Computed values

- MgCd2Zn2Se5 (Imm2), cell parameters taken from MgCd2Zn2S5: GGA-PBEsol nearest-neighbor distance averaged over all atoms 2.410 Å, average nearest-neighbor distance at the 4-coordinate Se site 2.427 Å
- LaRhGa5 (P4/mmm): WC heat of formation -0.61 eV/atom
- MgHg3ZnTe5 (R3m), uniaxial strain ε = +2.4% along [11-20]: HISS theoretical smallest direct gap 0.774 eV, E(ε) − E(0) 2.873 meV/atom, uniaxial stress (tension positive) 1.163 GPa
- Na2LiMoF6 (Fm-3m): r2SCAN+SOC maximum site-projected spin moment 2.550 μB, max. abs. orbital moment on a single atom 0.061 μB
- LiHfRhGe (F-43m): MS2 heat of formation -0.74 eV/atom
- InAl2BP4 (R3m): HSE theoretical smallest direct gap 0.972 eV
- MgTiN2 (R-3m), +3% biaxial strain in the (0001) plane, other dimensions held: GGA-PBEsol theoretical energy band gap 0.49 eV
- Hf2SnS6 (P-3m1): r2SCAN+D3(BJ) (remark: without LO-TO splitting) ω_max(Γ) 364 cm⁻¹